Simulation summary

r²SCAN predicts that SrPtAs₂O₅ in Pnma, No. 62 has a volume of 15.4 Å³ per atom.
GGA-PBEsol predicts that Ti₃MnFe₂N in Fd3̄m, No. 227 has a volume of 11.6 Å³ per atom.